First-principles data

compound & case & theory & remark & potential jump in a -2 V/nm applied perpendicular field [mV] & potential jump in a -1 V/nm applied perpendicular field [mV] & potential jump in a -0.4 V/nm applied perpendicular field [mV] & potential jump in a 0 V/nm applied perpendicular field [mV] & potential jump in a 0.4 V/nm applied perpendicular field [mV] & potential jump in a 1 V/nm applied perpendicular field [mV] \\
\hline
3-layer WSe$_2$ with AbA CaC AbA stacking & registry given bottom first, anions in caps, applied E$_z$ = D/ε0 with z pointing up, frozen ions, vacuum potential offset is upper side minus lower side, applied ramp subtracted & rev-vdW-DF2 & not checked against measurements & -3401.9 & -1700.7 & -680.4 & 0.0 & 680.5 & 1700.7 \\
3-layer WS$_2$ with AbA CaC AbA stacking & registry given bottom first, anions in caps, applied E$_z$ = D/ε0 with z pointing up, frozen ions, vacuum potential offset is upper side minus lower side, applied ramp subtracted & LDA & not checked against measurements & -3105.2 & -1552.5 & -621.0 & 0.0 & 621.0 & 1552.5 \\
AbC/AcB structure of antiparallel (AP) bilayer SnS$_2$ & registry given bottom first, anions in caps, applied E$_z$ = D/ε0 with z pointing up, frozen ions, vacuum potential offset is upper side minus lower side, applied ramp subtracted & rev-vdW-DF2 & not checked against measurements & -1949.9 & -965.3 & -374.9 & 18.7 & 412.4 & 1002.9 \\
AbC/AcB structure of antiparallel (AP) bilayer SnSe$_2$ & registry given bottom first, anions in caps, applied E$_z$ = D/ε0 with z pointing up, frozen ions, vacuum potential offset is upper side minus lower side, applied ramp subtracted & rev-vdW-DF2 & not checked against measurements & -2169.6 & -1068.8 & -408.7 & 31.4 & 471.6 & 1131.6 \\